Task: estimate the optB86b-vdW result for the (10-11) SnTe₂ surface (space group P-3m1, #164) (9.3-Å-thick slab).
Answer: density of states within about 0.2 eV of the Fermi level 0.770 states/eV per atom

Q: What does HSE06 give for SnGeSi₆ (space group Amm2, #38)?
A: The calculated widest gap near the Fermi level is 0.575 eV and the calculated gap between filled and empty levels is 0.575 eV.

Q: What does HSE06 give for AuSi₇C₈ (space group Cm, #8) (long dopant–dopant distance)?
A: The calculated widest gap near the Fermi level is 0.981 eV and the calculated gap between filled and empty levels is 0.000 eV.

Q: What does PBEsol give for RuPtNi₂Al₄ (space group P4/mmm, #123)?
A: The density of states within about 0.4 eV of the Fermi level is 0.389 states/eV per atom.

Task: estimate the LDA result for the (110) MgYPt₂ surface (space group Fm-3m, #225) (7.0-Å-thick slab) (remark: doubtful).
Answer: work function 3.61 eV

Q: What does PBEsol give for a neutral interstitial carbon atom (Cᵢ) in Fe₃Sn₇ (space group Im-3m, #229) (40-atom supercell, Sn-rich conditions)?
A: The formation energy is 2.57 eV.

Q: What does r2SCAN+D3(BJ) give for Ca₅As₄P₄ (space group C2/m, #12)?
A: The calculated smallest direct gap is 1.286 eV.

Q: What does MACE-MPA-0 (machine-learned potential) give for AgZn₂BO₄ (space group I-42m, #121)?
A: The volume is 10.9 Å³/atom.